Simulation summary

At the DFT-HSE06 level, the H-Ti pair (Hᵢ–Ti_Hf) in polar orthorhombic HfO₂ (Pca2₁) (remark: the host may rearrange around Ti_Hf(+2)) shows a binding energy for Fermi level at the host's own trapped hole's level (positive = bound) of 0.06 eV.